With r²SCAN with HSE06 band edges, we obtain for interstitial N in InAl3P4 (P-43m) (an ordered alloy) (remark: a lower state may be missing; the host's gap may be too narrow) a (0/+1) level relative to the valence band maximum of 0.61 eV, a (0/+1) level's depth below the conduction band minimum of 1.79 eV, a (-1/0) level relative to the valence band maximum of 1.40 eV and a (-1/0) level's depth below the conduction band minimum of 1.00 eV.

Calculations on CHF3/GaN(10-10), clean surface (non-dissociative adsorption, θ = 1.01 nm⁻²) with r²SCAN+rVV10 yield a minimum non-bonding separation of adsorbate F from surface Ga of 2.51 Å, a largest C-F bond length change upon adsorption of 0.025 Å and a largest C-H bond length change upon adsorption of -0.001 Å.

With r²SCAN+rVV10, we obtain for the reaction I* + H* → HI(g) (recombinative desorption) at an adatom and the nearest rest atom (Ge-I and Ge-H) on otherwise clean Ge(111)-2×2 with adatoms (1.66 nm² supercell) (remark: not checked against measurements) a reaction energy to the separated products of 1.75 eV.

With PBE0-D3(BJ)//ωB97X-D3(BJ), we obtain for the gas-phase reaction WCl5 + Si(NH2)(OSiH3)3 → W(NHSi(OSiH3)3)Cl4 + HCl (second reactant: a molecular model of an amino group on oxide; surface modeled: silicon oxynitride) (remark: not checked against measurements; strong spin-orbit coupling is left out) an activation enthalpy at 298 K relative to the separated reactants on the doublet surface of -7.5 kJ mol⁻¹.

With DD-PBE0 + transition-state theory with r²SCAN prefactors, we obtain for H interstitial in amorphous In-Zn-O (In:Zn = 1:3) (simulation cell of 153 atoms, sample ID 2) (remark: a learned potential made the glass; the activation energy is too high, to judge by measurements) a log10 of the Arrhenius prefactor of the diffusivity in cm²/s for charge +1 between 100 and 400 °C of -0.4.

Calculations on the gas-phase dissociative ionization e⁻ + NbF5(NHMe2) → NbF4(NHMe2) + F⁺ + 2 e⁻ with ωB97M-V//ωB97X-D3(BJ) (remark: not checked against measurements) yield an Eth (thermochemical, 0 K) of 22.80 eV.

With DFT-r2SCAN, we obtain for Ni impurity in cubic AuAl2 (Fm-3m) (chemical-potential range limited by precipitation of the pure elements or by vacancies forming spontaneously, without other compounds as competing phases) (remark: this method missed its lab check; this route is in doubt) an equilibrium activation energy Q for diffusion via Al vacancies in the Au-rich limit, measured from its lowest-energy site of 2.51 eV and an equilibrium activation energy Q for diffusion via Al vacancies in the Al-rich limit, measured from its lowest-energy site of 5.42 eV.

With DFT-r2SCAN, we obtain for nitrogen substituting for oxygen together with added hydrogen near the amorphous Al2O3/amorphous In3GaZn2O8 interface (6.9 Å into the a-In3GaZn2O8 from interface 1) (remark: one site in one model; a metastable level in HSE06; the glass itself may hold the carrier; includes a wider rearrangement of the stack; the same calculation in HSE06 missed its lab check) a +4/+3 CTL referenced to the VBM of amorphous In3GaZn2O8 of 0.78 eV.

With DFT-r2SCAN, we obtain for substitutional V on the Ta site in amorphous Ta2N (avg. over sites) (remark: not checked against measurements; a learned potential made the glass) an E_sub (vs. bulk V and bulk Ta) of -0.21 eV.

Calculations on EtSH adsorbed on bare Si(111), with adatoms and rest atoms (2×2) (non-dissociative adsorption, θ = 0.65 nm⁻²) with RPBE-D3//r²SCAN+rVV10 (remark: the same calculation in r2SCAN+rVV10 missed its lab check; at best metastable, as a reacted form is lower in r2SCAN+rVV10) yield an adsorption energy, defined as E(adsorbate/surface) − E(surface) − E(free adsorbate) of -0.61 eV.

With HISS, we obtain for a Si vacancy with added H near the interface of pseudomorphic Si0.5Ge0.5 on Si(001) (3.4 Å into the Si from interface 1) (remark: one site in one model; shallow levels aren't counted) an equilibrium trap charge state with the Fermi level at Ev of Si0.5Ge0.5 of 0.00 e and an equilibrium charge state with EF at the conduction band edge of Si0.5Ge0.5 of -2 e.

Calculations on the band of the O-H stretch of OH bonded to Al (the higher in wavenumber of 2 such; one mode per cell) at the reacting site before the step O-H* + HfCl4 → O-HfCl3* + HCl on a-Al2O3 with 7.2 surface OH sites per nm² (1.1 nm² surface cell) with DFT-PBEsol (remark: not checked against measurements; one small patch, and a learned potential made the glass; other bonds also changed, which the equation doesn't show; rough, from few k-points) yield an absolute IR intensity A per cell (E ∥ surface, both directions summed) of 32 km/mol.

Calculations on an In atom (bonded to 5 O; 3.78 Å from the defect) at an O vacancy holding one H (charge +1; as H on metal; the missing O was bonded to 3 Ga; nearest metals Ga at 1.7 Å, Ga at 2.0 Å, Ga at 2.3 Å, Ga at 3.3 Å and In at 3.5 Å) in amorphous In-Ga-O with In:Ga = 1:1 with LAK on r²SCAN geometries (remark: such values missed their lab check, which had only other elements; a learned potential made the glass) yield a ¹¹⁵In quadrupole coupling C_Q (eQV_zz/h) of -157 MHz.

With ωB97M-V on a saddle from the learned potential OrbMol-v2, we obtain for the gas-phase abstraction MoCp2Cl2 + H → MoCp2Cl + HCl (remark: not checked against measurements; DFT didn't confirm this saddle) an electronic energy of the doublet transition state relative to the separated reactants of 28.7 kJ mol⁻¹.

With DFT-HSE06, we obtain for Ta substituting for Mg in cubic MgZn3Se4 (P-43m) (ordered alloy) a ZPL position for electron capture by a center of charge +2 of 1.56 eV, a reorganization energy for electron capture by the q = +2 defect of 0.32 eV, a mean energy of the phonons coupled to electron capture by a center of charge +2 of 24 meV, a lower limit of the Huang-Rhys parameter for electron capture at q = +2 of 13.3, a classical energy barrier to non-radiative electron capture by the defect in charge state +2 of 1.19 eV and an emission peak energy for radiative electron capture in charge state +2 of 1.24 eV.

Calculations on a defect pair of a Ga-on-As antisite and N substituting for As in ZB GaAs (charge 0, spin 1, about Cs symmetry, nucleus: As with 4 Ga at 2.45 to 2.52 Å, 3.91 Å from the atom with the most spin, mean of 2 alike) with r²SCAN on HSE06 geometries (remark: the ground state is unsure) yield a quadrupole coupling constant e²qQ/h of ⁷⁵As of 27.2 MHz and a spin density integrated over the atom's Voronoi cell of 0.058 electrons.

With optB86b-vdW on r²SCAN geometries, we obtain for Mn substituting for Al in tetragonal Ru2Al3 (I4/mmm) (most favorable crystallographically distinct site) (remark: not checked against measurements) a dissolution energy of Mn with elemental bulk Mn and Al as reference states of 1.22 eV.

With HSE06 on r²SCAN geometries, we obtain for a Zn atom (bonded to 4 O; 3.19 Å from the defect) at an O vacancy with one H 4.4 Å away (charge -1; as H on metal; the missing O was bonded to 2 In and 2 Zn; the metals nearest to the vacant site are In at 1.8 Å, In at 2.0 Å, Zn at 2.2 Å, Zn at 3.2 Å and In at 3.5 Å) in amorphous In-Zn-O with In:Zn = 2:1 (remark: such values missed their lab check; a learned potential made the glass; the structure isn't a minimum in HSE06; it may ionize in a larger cell; metals trap two of the electrons, and in HSE06 such forms are almost never as stable as charge +1) a QCC C_Q for Zn-67 of 8.5 MHz.

Calculations on Mg diffusion along the coincidence interface between Cu (111) and Ti (0001) (4:3 interface supercell, azimuthal rotation 30°, misfit strain of -0.6% and -0.6% taken up by Ti) with DFT-PBEsol (remark: the same calculation in r2SCAN missed its lab check; an idealized interface) yield a migration energy of the Mg–vacancy pair on Cu sites along [-101] of 1.13 eV and a migration energy of the Mg–vacancy pair on Cu sites along [1-21] of 1.13 eV.

With B3LYP-D4/C-PCM, we obtain for the first TS in water-mediated Si-Si bond cleavage of the silicon cluster Si(SiH3)F2-SiH3 in aqueous solution (2 further explicit waters, in pure water, associative path; at this point: Si-O forms and H transfer) a Si–Si distance to the leaving group of 2.411 Å, an abs(ν_imag) of 84 cm-1, a silicon–oxygen separation along the forming bond of 1.807 Å and an attack angle relative to the bond to the leaving group of 92 degrees.

With HSE06 (relaxed in HSE06) + transition-state theory with r²SCAN prefactors, we obtain for an interstitial N2 molecule in amorphous In-Ga-Zn oxide (In:Ga:Zn = 2:2:1) (mean over sites beside voids) (remark: a learned potential made the glass; not checked against measurements; a lower hop is often missed; one hop doesn't show how mobile it is) a log10(Γ/s⁻¹) for N2 site-to-site hopping via the lowest barrier, q = 0, T = 100 °C of -4.2, a log10(Γ/s⁻¹) for N2 site-to-site hopping via the lowest barrier, q = 0, T = 250 °C of 0.6 and a log10(Γ/s⁻¹) for N2 site-to-site hopping via the lowest barrier, q = 0, T = 400 °C of 3.2.

With DFT-r2SCAN, we obtain for interstitial C in the Σ5 (310)[001] symmetric tilt GB of CaF2-structured CoSi2 (energetically preferred interstitial position, 0.89 nm² of boundary area per solute atom) (remark: not checked against measurements; it's nearly two separate defects in one place) a segregation energy from its most stable form, which pushes one Co off its site into an interstice, in bulk CoSi2 (negative if bound) of -1.33 eV.

With TASK on r²SCAN geometries, we obtain for ZnTe (F-43m) with Cl replacing 3.12% of the Te atoms (5.6×10²⁰ cm⁻³) (periodically arranged neutral impurities, cell dimensions from r2SCAN+rVV10 for the undoped crystal, no spin-orbit interaction) (remark: the same calculation in HSE06 missed its lab check) a theoretical Δ(EC − EV) of the pristine host with the same density n of jellium-compensated electrons of -0.024 eV, a shift of the absorption edge to higher energy in the dopant-free host with the same number of extra electrons in jellium of 0.506 eV, an optical effective mass of the undoped host with the same number of electrons added in a jellium background of 0.269 m_0 and an intraband plasma frequency of the pure host at equal electron doping with a homogeneous neutralizing background of 1.69 eV.

Calculations on a defect pair of Ca substituting for Hf and an O monovacancy in monoclinic HfO2 (P2_1/c) (O site, CN = 3 (Hf), d_avg = 2.08 Å, M = 0 μB (q = 0), 1 μB (q = -1), metastable at q = -1) with DFT-r2SCAN (remark: such barriers missed their lab check, and real ones can be far lower) yield an electron capture barrier Eb (classical, CCD, initial charge state q = 0) of 0.01 eV and a Marcus barrier for electron capture in charge state 0 of 0.01 eV.